DFT results

crystal, case, theory, remark, result
ZrO2 in the tetragonal P42/nmc structure with S substituted on 1.56% of the anion sites, "Zr32O63S supercell, cell shape and volume relaxed to zero stress", DFT-PBEsol, "the same calculation in r2SCAN+rVV10 missed its lab check; the tetragonal cell is distorted, and is tetragonal only on average; functionals disagree widely; the atoms moved further after the cell was relaxed, which leaves some stress", "average clamped static dielectric constant 39.7; ε_min^S (static, smallest principal value) 21.4; intermediate principal static dielectric constant (strain-clamped) 46.4; largest principal static relative permittivity ε^S 51.4"
"rs-CaO (16-f.u. supercell, 4 Ca replaced with Ba)", "single-domain crystal at 0 K modeled by one zero-stress SQS, strain held fixed, space group P1, pseudocubic lattice constants a ≤ b ≤ c", DFT (LDA), the same calculation in r2SCAN+rVV10 missed its lab check, avg. static dielectric constant κ 22.8; static dielectric constant ε0 in the a direction 23.8; static κ along the b axis 23.2; static permittivity εc 21.6
"(Ba, Ta)-codoped t-HfO2 (P42/nmc) with dopants on 6.25% and 12.5% of cation sites, respectively", "unstressed, disorder represented by a single Hf26Ta4Ba2O64 quasirandom cell", DFT (LDA), "the same calculation in r2SCAN+rVV10 missed its lab check; the tetragonal cell is distorted, and is tetragonal only on average; the atoms moved further after the cell was relaxed, which leaves some stress", "average clamped static dielectric constant 35.9; ε_min^S (static, smallest principal value) 23.6; intermediate principal static dielectric constant (strain-clamped) 34.0; largest principal static relative permittivity ε^S 50.2"
t-phase ZrO2 (P42/nmc) with 12.5% Sc (cation-site basis) and 3.12% compensating O vacancies (O-site basis), "+2% biaxial strain relative to the polar phase's (111) plane, lowest-energy orientation for this phase, one Zr28Sc4O62 SQS cell", r2SCAN+rVV10, "this method missed its lab check; the tetragonal cell is distorted, and is tetragonal only on average", "average clamped static dielectric constant 36.6; strain-clamped static relative permittivity normal to the film, c axis at about 55° to the normal 25.5; ε_min^S (static, smallest principal value) 21.6; intermediate principal static dielectric constant (strain-clamped) 31.2; largest principal static relative permittivity ε^S 56.8"
polar orthorhombic (Pca21) ZrO2 with Ba on 3.12% of the cation sites and Mo on 3.12% of the cation sites, "stress-free, one quasi-random Zr30BaMoO64 cell", DFT-HSE06, -, "average clamped static dielectric constant 29.2; εa at fixed strain (static, long axis) 22.2; ε22^S (static) 33.2; κ along the polar axis c (static, fixed strain) 32.1"
"Sc,P-codoped polar orthorhombic Hf0.5Zr0.5O2 (Pca2₁) with 9.38% Sc and 9.38% P on the cation sites", "unstressed, disorder represented by a single Hf13Zr13Sc3P3O64 quasirandom cell", r2SCAN+rVV10, -, "average clamped static dielectric constant 23.6; εa at fixed strain (static, long axis) 19.5; ε22^S (static) 25.4; κ along the polar axis c (static, fixed strain) 25.9"
tetragonal (P42/nmc) Hf0.5Zr0.5O2 with Sr on 3.12% of the cation sites and Ta on 6.25% of the cation sites, "stress-free, one quasi-random Zr15Hf14Ta2SrO64 cell", r2SCAN+rVV10, "this method missed its lab check; the tetragonal cell is distorted, and is tetragonal only on average", "average clamped static dielectric constant 30.9; ε_min^S (static, smallest principal value) 23.5; intermediate principal static dielectric constant (strain-clamped) 33.5; largest principal static relative permittivity ε^S 35.7"
monoclinic P21/c ZrO2 with 12.5% cation-site Eu doping and 3.12% of O sites vacant for charge compensation, "unstressed, disorder represented by a single Zr28Eu4O62 quasirandom cell", DFT-PBEsol, -, "average clamped static dielectric constant 20.6; ε_min^S (static, smallest principal value) 17.7; intermediate principal static dielectric constant (strain-clamped) 21.2; largest principal static relative permittivity ε^S 23.0"
rutile TiO2–HfO2 with (101) superlattice ordering, "1 and 3 cation planes in turn, stress-free, space group Pc, the ideal rutile cell's axes, single domain at 0 K and fixed strain", DFT (LDA), "the same calculation in r2SCAN+rVV10 missed its lab check; the cell is polar, so this may be a frozen ferroelectric's response; undoped rutile TiO2 comes out much too soft", avg. static dielectric constant κ 35.4; static permittivity ε⊥ perpendicular to the layers 34.4; static dielectric constant ε0 in the a direction 31.4; static κ along the b axis 39.1; static permittivity εc 35.5
"polar orthorhombic (Pca21) HfO2 with Y on 12.5% of the cation sites, Ge on 6.25% of the cation sites and compensating vacancies on 3.12% of the O sites", "stress-free, one quasi-random Hf26Y4Ge2O62 cell", DFT (LDA), -, "average clamped static dielectric constant 24.2; εa at fixed strain (static, long axis) 19.8; ε22^S (static) 23.7; κ along the polar axis c (static, fixed strain) 29.1"
"Sc,W-codoped polar orthorhombic ZrO2 (Pca2₁) with 6.25% Sc and 3.12% W on the cation sites", "unstressed, disorder represented by a single Zr29Sc2WO64 quasirandom cell", r2SCAN+rVV10, -, "average clamped static dielectric constant 25.6; εa at fixed strain (static, long axis) 21.6; ε22^S (static) 27.5; κ along the polar axis c (static, fixed strain) 27.8"
perovskite-phase SrHfO3 with Sn occupying 6 of the Hf sites in 8 formula units, "single stress-free SQS, space group P-1, pseudocubic axes a ≤ b ≤ c, single-domain response at 0 K and constant strain", DFT (LDA), the same calculation in r2SCAN+rVV10 missed its lab check, avg. static dielectric constant κ 18.0; static dielectric constant ε0 in the a direction 18.5; static κ along the b axis 17.4; static permittivity εc 18.0
tetragonal (P42/nmc) ZrO2 with Sr on 3.12% of the cation sites and Nb on 6.25% of the cation sites, "stress-free, one quasi-random Zr29Nb2SrO64 cell", r2SCAN+rVV10, this method missed its lab check, "average clamped static dielectric constant 42.8; ε_min^S (static, smallest principal value) 21.4; intermediate principal static dielectric constant (strain-clamped) 48.3; largest principal static relative permittivity ε^S 58.7"
P21/c HfO2 with 3.12% of the cations replaced by Ca and 3.12% by W, "unstressed, disorder represented by a single Hf30CaWO64 quasirandom cell", DFT (LDA), -, "average clamped static dielectric constant 18.0; ε_min^S (static, smallest principal value) 14.6; intermediate principal static dielectric constant (strain-clamped) 18.7; largest principal static relative permittivity ε^S 20.6"
t-phase (P42/nmc) Hf0.5Zr0.5O2 with Al and Gd dopants on 3.12% and 3.12% of the cation sites and compensating vacancies on 1.56% of the O sublattice, "unstressed, disorder represented by a single Hf15Zr15AlGdO63 quasirandom cell", DFT-PBEsol, "the same calculation in r2SCAN+rVV10 missed its lab check; the tetragonal cell is distorted, and is tetragonal only on average; functionals disagree widely", "average clamped static dielectric constant 46.1; ε_min^S (static, smallest principal value) 20.6; intermediate principal static dielectric constant (strain-clamped) 44.1; largest principal static relative permittivity ε^S 73.7"
perovskite-phase BaZrO3 with Cd occupying 1 of the Ba sites in 8 formula units, "relaxed to zero stress, space group Pm, pseudocubic a ≤ b ≤ c, monodomain at 0 K, strain clamped", r2SCAN+rVV10 with PBEsol's Born charges and ε∞, "this method missed its lab check; the cell is polar, so this may be a frozen ferroelectric's response", avg. static dielectric constant κ 37.8; static dielectric constant ε0 in the a direction 39.7; static κ along the b axis 35.7; static permittivity εc 38.0
perovskite superlattice with SrZrO3 and BaZrO3 layered parallel to the (111) plane, "cation planes per layer: 2/2, cell: stress-free, space group: P-1, axes: pseudocubic a ≤ b ≤ c, T: 0 K, single domain, constant strain", DFT (LDA), not checked against measurements, avg. static dielectric constant κ 39.8; static permittivity ε⊥ perpendicular to the layers 46.9; static dielectric constant ε0 in the a direction 39.0; static κ along the b axis 40.3; static permittivity εc 40.0
tetragonal (P42/nmc) HfO2 with La on 6.25% of the cation sites and P on 6.25% of the cation sites, "stress-free, one quasi-random Hf28La2P2O64 cell", DFT-HSE06, "the same calculation in r2SCAN+rVV10 missed its lab check; the tetragonal cell is distorted, and is tetragonal only on average; the cell is held, and may deform if free; functionals disagree widely", "average clamped static dielectric constant 30.8; ε_min^S (static, smallest principal value) 21.9; intermediate principal static dielectric constant (strain-clamped) 30.6; largest principal static relative permittivity ε^S 39.7"
monoclinic (P21/c) Hf0.75Zr0.25O2 with Gd on 12.5% of the cation sites and compensating vacancies on 3.12% of the O sites, "stress-free, one quasi-random Hf21Zr7Gd4O62 cell", DFT (LDA), -, "average clamped static dielectric constant 17.8; ε_min^S (static, smallest principal value) 15.3; intermediate principal static dielectric constant (strain-clamped) 18.3; largest principal static relative permittivity ε^S 19.9"
8-formula-unit perovskite BaZrO3 cell containing 2 Nd in place of Ba and 1 vacant Ba site, "most stable configuration found, relaxed to zero stress, Pmm2, apc ≤ bpc ≤ cpc, single-domain at 0 K, fixed strain", r2SCAN+rVV10 with PBEsol's Born charges and ε∞, "this method missed its lab check; the cell is polar, so this may be a frozen ferroelectric's response", avg. static dielectric constant κ 35.7; static dielectric constant ε0 in the a direction 32.8; static κ along the b axis 33.3; static permittivity εc 41.1
"Mg,Ta-codoped polar orthorhombic HfO2 (Pca2₁) with 3.12% Mg and 6.25% Ta on the cation sites", "unstressed, disorder represented by a single Hf29Ta2MgO64 quasirandom cell", DFT (LDA), -, "average clamped static dielectric constant 21.5; εa at fixed strain (static, long axis) 19.4; ε22^S (static) 23.9; κ along the polar axis c (static, fixed strain) 21.3"
perovskite-phase BaTiO3 with Bi occupying 2 of the Ba sites and Sc occupying 2 of the Ti sites in 8 formula units, "single SQS supercell, relaxed to zero stress, Cm symmetry, pseudocubic lattice with a ≤ b ≤ c, monodomain at 0 K, strain clamped", r2SCAN+rVV10 with PBEsol's Born charges and ε∞, "this method missed its lab check; the cell is polar, so this may be a frozen ferroelectric's response", avg. static dielectric constant κ 54.1; static dielectric constant ε0 in the a direction 71.5; static κ along the b axis 71.5; static permittivity εc 19.1
perovskite superlattice with SrTiO3 and SrHfO3 layered parallel to the (001) plane, "3/1 period, free-standing, monoclinic Pc, apc ≤ bpc, one domain at 0 K, constant strain", DFT-PBEsol, "the same calculation in r2SCAN+rVV10 missed its lab check; functionals disagree on how polar it is; the cell is polar, so this may be a frozen ferroelectric's response; its symmetry isn't settled; omits the quantum motion that keeps real SrTiO3 non-polar", avg. static dielectric constant κ 93.6; static permittivity ε⊥ perpendicular to the layers 86.3; static dielectric constant ε0 in the a direction 97.3; static κ along the b axis 97.3; static permittivity εc 86.3
t-phase (P42/nmc) Hf0.5Zr0.5O2 with La and Gd dopants on 6.25% and 6.25% of the cation sites and compensating vacancies on 3.12% of the O sublattice, "unstressed, disorder represented by a single Hf14Zr14La2Gd2O62 quasirandom cell", r2SCAN+rVV10, "this method missed its lab check; the tetragonal cell is distorted, and is tetragonal only on average", "average clamped static dielectric constant 37.7; ε_min^S (static, smallest principal value) 24.3; intermediate principal static dielectric constant (strain-clamped) 36.6; largest principal static relative permittivity ε^S 52.2"
"B1 MgO with 1 of its Mg atoms replaced by Hf and 1 Mg site left vacant, in 16 formula units", "most stable ordering found, relaxed to zero stress, space group I4/mmm, pc axes ordered a ≤ b ≤ c, single domain at 0 K, clamped lattice", DFT (LDA), "the same calculation in r2SCAN+rVV10 missed its lab check; r2SCAN+rVV10 misses the rise in permittivity seen in real (Be,Mg)O films", avg. static dielectric constant κ 11.0; static dielectric constant ε0 in the a direction 10.9; static κ along the b axis 10.9; static permittivity εc 11.3
tetragonal (P42/nmc) HfO2 with Al on 12.5% of the cation sites and W on 6.25% of the cation sites, "stress-free, one quasi-random Hf26Al4W2O64 cell", DFT-PBEsol, "the same calculation in r2SCAN+rVV10 missed its lab check; the tetragonal cell is distorted, and is tetragonal only on average", "average clamped static dielectric constant 32.1; ε_min^S (static, smallest principal value) 19.1; intermediate principal static dielectric constant (strain-clamped) 30.6; largest principal static relative permittivity ε^S 46.5"
"rs-SrO (16-f.u. supercell, 4 Sr replaced with Be)", "single-domain crystal at 0 K modeled by one zero-stress SQS, strain held fixed, space group P1, pseudocubic lattice constants a ≤ b ≤ c", r2SCAN+rVV10 with PBEsol's Born charges and ε∞, this method missed its lab check, avg. static dielectric constant κ 11.8; static dielectric constant ε0 in the a direction 10.6; static κ along the b axis 12.5; static permittivity εc 12.3
"(Ba, W)-codoped t-HfO2 (P42/nmc) with dopants on 3.12% and 3.12% of cation sites, respectively", "unstressed, disorder represented by a single Hf30BaWO64 quasirandom cell", DFT-PBEsol, "the same calculation in r2SCAN+rVV10 missed its lab check; the tetragonal cell is distorted, and is tetragonal only on average", "average clamped static dielectric constant 36.9; ε_min^S (static, smallest principal value) 22.0; intermediate principal static dielectric constant (strain-clamped) 40.4; largest principal static relative permittivity ε^S 48.3"
polar orthorhombic (Pca21) Hf0.5Zr0.5O2 with Ba on 6.25% of the cation sites and compensating vacancies on 3.12% of the O sites, "(111) growth plane, 0% biaxial strain, disorder represented by a single quasi-random Hf15Zr15Ba2O62 supercell", DFT-r2SCAN, not checked against measurements, "average clamped static dielectric constant 24.4; low-frequency dielectric constant along the growth direction at constant strain 25.0; ε∞ (mean) 4.80; εa at fixed strain (static, long axis) 22.0; ε22^S (static) 24.4; κ along the polar axis c (static, fixed strain) 26.7"
Ti-doped tetragonal Hf0.75Zr0.25O2 (P42/nmc) with 6.25% of the cation sites substituted, "unstressed, disorder represented by a single Hf23Zr7Ti2O64 quasirandom cell", DFT-HSE06, "the same calculation in r2SCAN+rVV10 missed its lab check; the tetragonal cell is distorted, and is tetragonal only on average; the cell is held, and may deform if free; linear only in small fields", "average clamped static dielectric constant 48.0; ε_min^S (static, smallest principal value) 19.0; intermediate principal static dielectric constant (strain-clamped) 53.5; largest principal static relative permittivity ε^S 71.4"
t-phase ZrO2 (P42/nmc) with 12.5% Ga (cation-site basis) and 3.12% compensating O vacancies (O-site basis), "0% biaxial strain relative to the polar phase's (111) plane, lowest-energy orientation for this phase, one Zr28Ga4O62 SQS cell", DFT (LDA), "the same calculation in r2SCAN+rVV10 missed its lab check; the tetragonal cell is distorted, and is tetragonal only on average", "average clamped static dielectric constant 32.7; strain-clamped static relative permittivity normal to the film, c axis at about 55° to the normal 38.2; ε_min^S (static, smallest principal value) 26.7; intermediate principal static dielectric constant (strain-clamped) 32.1; largest principal static relative permittivity ε^S 39.3"
monoclinic P21/c ZrO2 with 6.25% cation-site Ho doping and 1.56% of O sites vacant for charge compensation, "unstressed, disorder represented by a single Zr30Ho2O63 quasirandom cell", DFT (LDA), -, "average clamped static dielectric constant 19.0; ε_min^S (static, smallest principal value) 16.0; intermediate principal static dielectric constant (strain-clamped) 19.6; largest principal static relative permittivity ε^S 21.4"